Computed values

crystal	symmetry	functional	result
Sr3USc2P6	C2/m	r2SCAN	hole mass (at 16° from the normal to the bc plane) 0.98 m_e; hole mass (at 16° from c) 1.8 m_e; hole mass (along b) 2.1 m_e
Y2Si(PO4)2(P2O7)	P21212	r2SCAN	hole mass (along a) 2.0 m_e; hole mass (along c) 4.2 m_e
CsCeHgS3	Cmcm	r²SCAN+rVV10	hole mass (along a) 30 m_e
Li2FeWO6	P1	r²SCAN+U	hole mass (at 13° from the normal to the ac plane) 1.3 m_e; hole mass (at 9° from a) 4.2 m_e; hole mass (at 9° from c) 7.0 m_e
K3MoN3	Cmcm	r2SCAN	hole mass (along c) 3.1 m_e; hole mass (along b) 5.0 m_e; hole mass (along a) 22 m_e
AcOBr	P4/nmm	r2SCAN	hole mass (in the ab plane) 1.4 m_e; hole mass (along c) 1.7 m_e
ordered W0.75Mo0.25S2	P-6m2	r²SCAN+rVV10	hole mass (in the ab plane) 0.65 m_e; hole mass (along c) 1.7 m_e
MnSb4Se7	Cm	r²SCAN+rVV10	hole mass (along b) 0.26 m_e; hole mass (at 4° from a) 0.32 m_e; hole mass (at 4° from the normal to the ab plane) 3.7 m_e